First-principles data

crystal	symmetry	case	method	calculated widest gap near the Fermi level [eV]	calculated gap between filled and empty levels [eV]
Ba2ZnO3	C2/c	H substituting for O (site 1 of 4), 1 in 12	LDA+U	2.929	0.000